First-principles data

amorphous Al2O3 surface bearing 7.2 OH groups per nm², inhibitor layer of (tert-butyl)(dimethylamino)dimethylsilane (bound by SiMe2(tBu)(NMe2) + H* → SiC6H15* + C2H7N), A = 1.11 nm² per cell; ωB97M-V//r2SCAN+rVV10 (remark: r2SCAN+rVV10 missed its lab check on layers' densities and losses; one patch of a glass that a learned potential made; the slab has a lower form; this layer may not form); number of molecules per unit area at saturation (until sites run out or further molecules gain over 0.6 eV less than the first): 1.8 molecules per nm²